Crystal & Symmetry & Case & Functional & Remark & Result \\
\hline
hexagonal SrPdAs & P6$_{3}$/mmc & r2SCAN lattice parameters and atomic positions & HSE06 + Boltzmann transport with a constant mean free path & the same calculation in r2SCAN missed its lab check; so anisotropic that a polycrystal's value can lie far from the mean; numerically unsure, as it hardly conducts in one direction & weak-field ordinary Hall coefficient at 295 K with the magnetic field along the a axis 7.19 ×10⁻¹⁰ m³/C; initial slope dρ_H/dB of the ordinary Hall resistivity at 295 K for B ∥ c (negative if electron-like) 4.41 ×10⁻¹⁰ m³/C; orientationally averaged weak-field ordinary Hall coefficient at 295 K 6.26 ×10⁻¹⁰ m³/C \\
YAl2Ge2 & P-3m1 & r2SCAN structure & r2SCAN + Boltzmann transport with a constant relaxation time & this method missed its lab check on Hall coefficients for a constant mean free path; so anisotropic that a polycrystal's value can lie far from the mean & weak-field ordinary Hall coefficient at 295 K with the magnetic field along the a axis -3.85 ×10⁻¹⁰ m³/C; initial slope dρ_H/dB of the ordinary Hall resistivity at 295 K for B ∥ c (negative if electron-like) -1.53 ×10⁻¹⁰ m³/C; orientationally averaged weak-field ordinary Hall coefficient at 295 K -3.08 ×10⁻¹⁰ m³/C \\
fcc Ir & Fm-3m & r2SCAN structure & r2SCAN with spin–orbit coupling + Boltzmann transport with a constant relaxation time & the same calculation in r2SCAN missed its lab check on Hall coefficients for a constant mean free path; the mean Hall coefficient's sign depends on the scattering that is assumed & weak-field ordinary Hall coefficient at 295 K 0.247 ×10⁻¹⁰ m³/C \\
hcp cadmium & - & r2SCAN lattice parameters and atomic positions & HSE06 + Boltzmann transport with a constant mean free path & the same calculation in r2SCAN missed its lab check; the mean Hall coefficient's sign depends on the scattering that is assumed & weak-field ordinary Hall coefficient at 295 K with the magnetic field along the a axis -0.024 ×10⁻¹⁰ m³/C; initial slope dρ_H/dB of the ordinary Hall resistivity at 295 K for B ∥ c (negative if electron-like) 4.61 ×10⁻¹⁰ m³/C; orientationally averaged weak-field ordinary Hall coefficient at 295 K 1.52 ×10⁻¹⁰ m³/C \\
orthorhombic Y$_{3}$Cu$_{4}$Ge$_{4}$ & Immm & r2SCAN-relaxed structure, a < b < c & r2SCAN with spin–orbit coupling + Boltzmann transport with a constant relaxation time & the same calculation in r2SCAN missed its lab check on Hall coefficients for a constant mean free path; so anisotropic that a polycrystal's value can lie far from the mean & weak-field ordinary Hall coefficient at 295 K with the magnetic field along the a axis 4.96 ×10⁻¹⁰ m³/C; ordinary Hall coefficient for B ∥ b and ω$_{cτ}$ ≪ 1 at 295 K (R$_{H}$ < 0 for electrons) 1.11 ×10⁻¹⁰ m³/C; initial slope dρ_H/dB of the ordinary Hall resistivity at 295 K for B ∥ c (negative if electron-like) 9.14 ×10⁻¹⁰ m³/C; orientationally averaged weak-field ordinary Hall coefficient at 295 K 5.07 ×10⁻¹⁰ m³/C \\
Ti2Rh & I4/mmm & r2SCAN structure & PBEsol + Boltzmann transport with a constant relaxation time & the same calculation in r2SCAN missed its lab check on Hall coefficients for a constant mean free path & weak-field ordinary Hall coefficient at 295 K with the magnetic field along the a axis -0.322 ×10⁻¹⁰ m³/C; initial slope dρ_H/dB of the ordinary Hall resistivity at 295 K for B ∥ c (negative if electron-like) 4.22 ×10⁻¹⁰ m³/C; orientationally averaged weak-field ordinary Hall coefficient at 295 K 1.19 ×10⁻¹⁰ m³/C \\
cubic Laves phase HfMo$_{2}$ & - & r2SCAN lattice parameters and atomic positions & PBEsol + Boltzmann transport with a constant mean free path & the same calculation in r2SCAN missed its lab check & weak-field ordinary Hall coefficient at 295 K 0.145 ×10⁻¹⁰ m³/C \\
Al6Re & Cmcm & r2SCAN structure, axes b < a < c & LAK + Boltzmann transport with a constant relaxation time & the same calculation in r2SCAN missed its lab check on Hall coefficients for a constant mean free path; the mean Hall coefficient's sign depends on the scattering that is assumed; so anisotropic that a polycrystal's value can lie far from the mean & weak-field ordinary Hall coefficient at 295 K with the magnetic field along the a axis 0.178 ×10⁻¹⁰ m³/C; ordinary Hall coefficient for B ∥ b and ω$_{cτ}$ ≪ 1 at 295 K (R$_{H}$ < 0 for electrons) 0.897 ×10⁻¹⁰ m³/C; initial slope dρ_H/dB of the ordinary Hall resistivity at 295 K for B ∥ c (negative if electron-like) -0.557 ×10⁻¹⁰ m³/C; orientationally averaged weak-field ordinary Hall coefficient at 295 K 0.173 ×10⁻¹⁰ m³/C \\
hexagonal ZrPtGa & P$\bar{6}$2m & r2SCAN lattice parameters and atomic positions & r2SCAN with spin–orbit coupling + Boltzmann transport with a constant mean free path & the same calculation in r2SCAN missed its lab check; so anisotropic that a polycrystal's value can lie far from the mean; numerically unsure, as it hardly conducts in one direction & weak-field ordinary Hall coefficient at 295 K with the magnetic field along the a axis 0.134 ×10⁻¹⁰ m³/C; initial slope dρ_H/dB of the ordinary Hall resistivity at 295 K for B ∥ c (negative if electron-like) -12.3 ×10⁻¹⁰ m³/C; orientationally averaged weak-field ordinary Hall coefficient at 295 K -3.99 ×10⁻¹⁰ m³/C \\
cubic NiAsSe & P2$_{1}$3 & r2SCAN lattice parameters and atomic positions & r2SCAN + Boltzmann transport with a constant relaxation time & this method missed its lab check on Hall coefficients for a constant mean free path; the mean Hall coefficient's sign depends on the scattering that is assumed & weak-field ordinary Hall coefficient at 295 K -2.24 ×10⁻¹⁰ m³/C \\
orthorhombic Pt$_{2}$Ga & Pmma & r²SCAN geometry, b < c < a setting & LAK + Boltzmann transport with a constant mean free path & the same calculation in r2SCAN missed its lab check & weak-field ordinary Hall coefficient at 295 K with the magnetic field along the a axis -11.6 ×10⁻¹⁰ m³/C; ordinary Hall coefficient for B ∥ b and ω$_{cτ}$ ≪ 1 at 295 K (R$_{H}$ < 0 for electrons) -27.3 ×10⁻¹⁰ m³/C; initial slope dρ_H/dB of the ordinary Hall resistivity at 295 K for B ∥ c (negative if electron-like) 8.88 ×10⁻¹⁰ m³/C; orientationally averaged weak-field ordinary Hall coefficient at 295 K -10.0 ×10⁻¹⁰ m³/C \\
AuCu3-type YIn$_{3}$ & - & - & PBEsol + Boltzmann transport with electron-phonon scattering & the same calculation in r2SCAN missed its lab check on Hall coefficients for a constant mean free path & weak-field ordinary Hall coefficient at 295 K -3.16 ×10⁻¹⁰ m³/C; Hall mobility limited by electron-phonon scattering at T = 295 K 25 cm2/V·s \\
monoclinic Al$_{8}$Mo$_{3}$ & C2/m & r2SCAN-optimized geometry with lattice parameters b < a < c & r2SCAN with spin–orbit coupling + Boltzmann transport with a constant mean free path & the same calculation in r2SCAN missed its lab check; its Fermi surface is small, so slight doping could change this greatly; it has a gap, or nearly one, in some functional, so may be no metal; a component's sign depends on the scattering that is assumed & orientationally averaged weak-field ordinary Hall coefficient at 295 K -131 ×10⁻¹⁰ m³/C \\
η2-CuAl & - & r²SCAN geometry, b < c < a setting & LAK + Boltzmann transport with a constant relaxation time & the same calculation in r2SCAN missed its lab check on Hall coefficients for a constant mean free path & orientationally averaged weak-field ordinary Hall coefficient at 295 K 0.797 ×10⁻¹⁰ m³/C \\
hexagonal GeNb$_{3}$S$_{6}$ & P6$_{3}$/mcm & r2SCAN lattice parameters and atomic positions & LAK + Boltzmann transport with a constant mean free path & the same calculation in r2SCAN missed its lab check; so anisotropic that a polycrystal's value can lie far from the mean & weak-field ordinary Hall coefficient at 295 K with the magnetic field along the a axis 11.0 ×10⁻¹⁰ m³/C; initial slope dρ_H/dB of the ordinary Hall resistivity at 295 K for B ∥ c (negative if electron-like) 14.8 ×10⁻¹⁰ m³/C; orientationally averaged weak-field ordinary Hall coefficient at 295 K 12.3 ×10⁻¹⁰ m³/C \\
TaRhGe & Pnma & r2SCAN structure, axes b < a < c & LAK + Boltzmann transport with a constant relaxation time & the same calculation in r2SCAN missed its lab check on Hall coefficients for a constant mean free path; the mean Hall coefficient's sign depends on the scattering that is assumed & weak-field ordinary Hall coefficient at 295 K with the magnetic field along the a axis -11.1 ×10⁻¹⁰ m³/C; ordinary Hall coefficient for B ∥ b and ω$_{cτ}$ ≪ 1 at 295 K (R$_{H}$ < 0 for electrons) -1.55 ×10⁻¹⁰ m³/C; initial slope dρ_H/dB of the ordinary Hall resistivity at 295 K for B ∥ c (negative if electron-like) -41.3 ×10⁻¹⁰ m³/C; orientationally averaged weak-field ordinary Hall coefficient at 295 K -18.0 ×10⁻¹⁰ m³/C \\
hexagonal ScNiSn & P$\bar{6}$2m & r2SCAN lattice parameters and atomic positions & r2SCAN + Boltzmann transport with a constant mean free path & this method missed its lab check; so anisotropic that a polycrystal's value can lie far from the mean & weak-field ordinary Hall coefficient at 295 K with the magnetic field along the a axis 1.55 ×10⁻¹⁰ m³/C; initial slope dρ_H/dB of the ordinary Hall resistivity at 295 K for B ∥ c (negative if electron-like) 48.7 ×10⁻¹⁰ m³/C; orientationally averaged weak-field ordinary Hall coefficient at 295 K 17.3 ×10⁻¹⁰ m³/C \\
orthorhombic TaPd$_{2}$ & Immm & axes labelled in order of increasing length, a to c & PBEsol + Boltzmann transport with electron-phonon scattering & the same calculation in r2SCAN missed its lab check on Hall coefficients for a constant mean free path; so anisotropic that a polycrystal's value can lie far from the mean & weak-field ordinary Hall coefficient at 295 K with the magnetic field along the a axis 1.92 ×10⁻¹⁰ m³/C; ordinary Hall coefficient for B ∥ b and ω$_{cτ}$ ≪ 1 at 295 K (R$_{H}$ < 0 for electrons) -0.328 ×10⁻¹⁰ m³/C; initial slope dρ_H/dB of the ordinary Hall resistivity at 295 K for B ∥ c (negative if electron-like) 1.16 ×10⁻¹⁰ m³/C; orientationally averaged weak-field ordinary Hall coefficient at 295 K 0.915 ×10⁻¹⁰ m³/C; lattice-scattering-limited Hall mobility at 295 K based on averages over directions 6.8 cm2/V·s \\
theta-CuGa$_{2}$ & - & - & PBEsol + Boltzmann transport with electron-phonon scattering & the same calculation in r2SCAN missed its lab check on Hall coefficients for a constant mean free path & weak-field ordinary Hall coefficient at 295 K with the magnetic field along the a axis -0.837 ×10⁻¹⁰ m³/C; initial slope dρ_H/dB of the ordinary Hall resistivity at 295 K for B ∥ c (negative if electron-like) -0.072 ×10⁻¹⁰ m³/C; orientationally averaged weak-field ordinary Hall coefficient at 295 K -0.582 ×10⁻¹⁰ m³/C; lattice-scattering-limited Hall mobility at 295 K based on averages over directions 8.5 cm2/V·s \\
La3HfSb5 & P63/mcm & r2SCAN structure & HSE06 + Boltzmann transport with a constant relaxation time & the same calculation in r2SCAN missed its lab check on Hall coefficients for a constant mean free path; without dispersion, so weakly bound layers or chains may lie too far apart; may not be converged; so anisotropic that a polycrystal's value can lie far from the mean & weak-field ordinary Hall coefficient at 295 K with the magnetic field along the a axis 9.66 ×10⁻¹⁰ m³/C; initial slope dρ_H/dB of the ordinary Hall resistivity at 295 K for B ∥ c (negative if electron-like) 12.6 ×10⁻¹⁰ m³/C; orientationally averaged weak-field ordinary Hall coefficient at 295 K 10.7 ×10⁻¹⁰ m³/C \\
tetragonal LaNiBN & P4/nmm & r2SCAN lattice parameters and atomic positions & HSE06 + Boltzmann transport with a constant mean free path & the same calculation in r2SCAN missed its lab check & weak-field ordinary Hall coefficient at 295 K with the magnetic field along the a axis -2.27 ×10⁻¹⁰ m³/C; initial slope dρ_H/dB of the ordinary Hall resistivity at 295 K for B ∥ c (negative if electron-like) -0.047 ×10⁻¹⁰ m³/C; orientationally averaged weak-field ordinary Hall coefficient at 295 K -1.53 ×10⁻¹⁰ m³/C \\
tetragonal LiAg & I4$_{1}$/amd & r2SCAN lattice parameters and atomic positions & LAK + Boltzmann transport with a constant relaxation time & the same calculation in r2SCAN missed its lab check on Hall coefficients for a constant mean free path; the lattice has imaginary phonons at 295 K in one or more functionals; the mean Hall coefficient's sign depends on the scattering that is assumed & weak-field ordinary Hall coefficient at 295 K with the magnetic field along the a axis 0.030 ×10⁻¹⁰ m³/C; initial slope dρ_H/dB of the ordinary Hall resistivity at 295 K for B ∥ c (negative if electron-like) 0.037 ×10⁻¹⁰ m³/C; orientationally averaged weak-field ordinary Hall coefficient at 295 K 0.032 ×10⁻¹⁰ m³/C \\
orthorhombic Sc$_{3}$As$_{2}$ & Pnma & r2SCAN-optimized geometry with lattice parameters b < a < c & PBEsol + Boltzmann transport with a constant relaxation time & the same calculation in r2SCAN missed its lab check on Hall coefficients for a constant mean free path; the mean Hall coefficient's sign depends on the scattering that is assumed; so anisotropic that a polycrystal's value can lie far from the mean & weak-field ordinary Hall coefficient at 295 K with the magnetic field along the a axis 0.409 ×10⁻¹⁰ m³/C; ordinary Hall coefficient for B ∥ b and ω$_{cτ}$ ≪ 1 at 295 K (R$_{H}$ < 0 for electrons) 15.5 ×10⁻¹⁰ m³/C; initial slope dρ_H/dB of the ordinary Hall resistivity at 295 K for B ∥ c (negative if electron-like) -1.26 ×10⁻¹⁰ m³/C; orientationally averaged weak-field ordinary Hall coefficient at 295 K 4.89 ×10⁻¹⁰ m³/C \\
CuAu3 & Pm-3m & r2SCAN structure & r2SCAN with spin–orbit coupling + Boltzmann transport with a constant relaxation time & the same calculation in r2SCAN missed its lab check on Hall coefficients for a constant mean free path & weak-field ordinary Hall coefficient at 295 K -0.407 ×10⁻¹⁰ m³/C \\
orthorhombic Ni$_{5}$Al$_{3}$ & Cmmm & relaxed using the r2SCAN functional, c the shortest axis and b the longest & HSE06 + Boltzmann transport with a constant relaxation time & the same calculation in r2SCAN missed its lab check on Hall coefficients for a constant mean free path & weak-field ordinary Hall coefficient at 295 K with the magnetic field along the a axis -0.391 ×10⁻¹⁰ m³/C; ordinary Hall coefficient for B ∥ b and ω$_{cτ}$ ≪ 1 at 295 K (R$_{H}$ < 0 for electrons) -2.50 ×10⁻¹⁰ m³/C; initial slope dρ_H/dB of the ordinary Hall resistivity at 295 K for B ∥ c (negative if electron-like) -0.390 ×10⁻¹⁰ m³/C; orientationally averaged weak-field ordinary Hall coefficient at 295 K -1.09 ×10⁻¹⁰ m³/C \\
PtTe2 & P-3m1 & r2SCAN structure & LAK + Boltzmann transport with a constant mean free path & the same calculation in r2SCAN missed its lab check; without dispersion, so weakly bound layers or chains may lie too far apart & weak-field ordinary Hall coefficient at 295 K with the magnetic field along the a axis -13.0 ×10⁻¹⁰ m³/C; initial slope dρ_H/dB of the ordinary Hall resistivity at 295 K for B ∥ c (negative if electron-like) -7.94 ×10⁻¹⁰ m³/C; orientationally averaged weak-field ordinary Hall coefficient at 295 K -11.3 ×10⁻¹⁰ m³/C \\
Sr2GeN2 & Cmce & r2SCAN structure, axes a < b < c & r2SCAN + Boltzmann transport with a constant relaxation time & this method missed its lab check on Hall coefficients for a constant mean free path; its Fermi surface is small, so slight doping could change this greatly; the mean Hall coefficient's sign depends on the scattering that is assumed; so anisotropic that a polycrystal's value can lie far from the mean & weak-field ordinary Hall coefficient at 295 K with the magnetic field along the a axis 264 ×10⁻¹⁰ m³/C; ordinary Hall coefficient for B ∥ b and ω$_{cτ}$ ≪ 1 at 295 K (R$_{H}$ < 0 for electrons) 30.8 ×10⁻¹⁰ m³/C; initial slope dρ_H/dB of the ordinary Hall resistivity at 295 K for B ∥ c (negative if electron-like) -146 ×10⁻¹⁰ m³/C; orientationally averaged weak-field ordinary Hall coefficient at 295 K 49.7 ×10⁻¹⁰ m³/C \\
L10 PdZn & - & - & RPBE + Boltzmann transport with electron-phonon scattering & the same calculation in r2SCAN missed its lab check on Hall coefficients for a constant mean free path; so anisotropic that a polycrystal's value can lie far from the mean & weak-field ordinary Hall coefficient at 295 K with the magnetic field along the a axis 0.005 ×10⁻¹⁰ m³/C; initial slope dρ_H/dB of the ordinary Hall resistivity at 295 K for B ∥ c (negative if electron-like) 1.26 ×10⁻¹⁰ m³/C; orientationally averaged weak-field ordinary Hall coefficient at 295 K 0.424 ×10⁻¹⁰ m³/C; lattice-scattering-limited Hall mobility at 295 K based on averages over directions 10 cm2/V·s \\
orthorhombic SrCa$_{2}$In$_{2}$Ge & Cmcm & r2SCAN-relaxed structure, a < b < c & r2SCAN with spin–orbit coupling + Boltzmann transport with a constant relaxation time & the same calculation in r2SCAN missed its lab check on Hall coefficients for a constant mean free path; so anisotropic that a polycrystal's value can lie far from the mean & weak-field ordinary Hall coefficient at 295 K with the magnetic field along the a axis 18.8 ×10⁻¹⁰ m³/C; ordinary Hall coefficient for B ∥ b and ω$_{cτ}$ ≪ 1 at 295 K (R$_{H}$ < 0 for electrons) -4.01 ×10⁻¹⁰ m³/C; initial slope dρ_H/dB of the ordinary Hall resistivity at 295 K for B ∥ c (negative if electron-like) -10.4 ×10⁻¹⁰ m³/C; orientationally averaged weak-field ordinary Hall coefficient at 295 K 1.47 ×10⁻¹⁰ m³/C \\
half-Heusler MgNiBi & - & r2SCAN lattice parameters and atomic positions & HSE06 + Boltzmann transport with a constant mean free path & the same calculation in r2SCAN missed its lab check & weak-field ordinary Hall coefficient at 295 K 2.10 ×10⁻¹⁰ m³/C \\
hexagonal LuPt$_{2}$B & P6$_{2}$22 & r2SCAN lattice parameters and atomic positions & r2SCAN with spin–orbit coupling + Boltzmann transport with a constant mean free path & the same calculation in r2SCAN missed its lab check; the mean Hall coefficient's sign depends on the scattering that is assumed & weak-field ordinary Hall coefficient at 295 K with the magnetic field along the a axis 19.2 ×10⁻¹⁰ m³/C; initial slope dρ_H/dB of the ordinary Hall resistivity at 295 K for B ∥ c (negative if electron-like) 37.9 ×10⁻¹⁰ m³/C; orientationally averaged weak-field ordinary Hall coefficient at 295 K 25.5 ×10⁻¹⁰ m³/C \\
NbAu2 & P6/mmm & r2SCAN structure & PBEsol + Boltzmann transport with a constant relaxation time & the same calculation in r2SCAN missed its lab check on Hall coefficients for a constant mean free path; the lattice has imaginary phonons at 295 K in one or more functionals; a component's sign depends on the scattering that is assumed; so anisotropic that a polycrystal's value can lie far from the mean & weak-field ordinary Hall coefficient at 295 K with the magnetic field along the a axis 0.374 ×10⁻¹⁰ m³/C; initial slope dρ_H/dB of the ordinary Hall resistivity at 295 K for B ∥ c (negative if electron-like) 16.3 ×10⁻¹⁰ m³/C; orientationally averaged weak-field ordinary Hall coefficient at 295 K 5.69 ×10⁻¹⁰ m³/C \\